Compound	Symmetry	System	Functional	Result
Au3NiTi4	P4/mmm, tetragonal	-	PBEsol+DMFT	largest persistent d-electron local moment in the paramagnet 0.465 Bohr magnetons; largest instantaneous d-shell magnetic moment 1.718 Bohr magnetons; quasiparticle mass renormalization 1.406
Rh2Sr2GeSi	P4mm, tetragonal	-	PBEsol+DMFT	largest persistent d-electron local moment in the paramagnet 0.000 Bohr magnetons; largest instantaneous d-shell magnetic moment 1.146 Bohr magnetons; quasiparticle mass renormalization 1.023
RhNi5MnTa	Pmmm, orthorhombic	+1.6% strain applied along the [010] axis	PBEsol+DMFT	largest persistent d-electron local moment in the paramagnet 3.676 Bohr magnetons; largest instantaneous d-shell magnetic moment 3.812 Bohr magnetons
Rh6NdGe4	P-6m2, hexagonal	at a pressure of 16 GPa	PBEsol+DMFT	largest persistent d-electron local moment in the paramagnet 0.049 Bohr magnetons; largest instantaneous d-shell magnetic moment 1.181 Bohr magnetons; quasiparticle mass renormalization 1.086